r²SCAN+rVV10 predicts that interstitial Ta in Ge4SeS3 (space group P-1) (an ordered alloy) (remark: this charge state isn't settled) has a Bader charge of the Ta atom in charge state +5 of 1.89 e, a Bader charge of the Ta atom in charge state +4 of 1.74 e, a Bader charge of the Ta atom in charge state +3 of 1.55 e, a Bader charge of the Ta atom in charge state +2 of 1.48 e, a Bader charge of the Ta atom in charge state +1 of 1.61 e and a Bader charge of the Ta atom in charge state 0 of 1.59 e.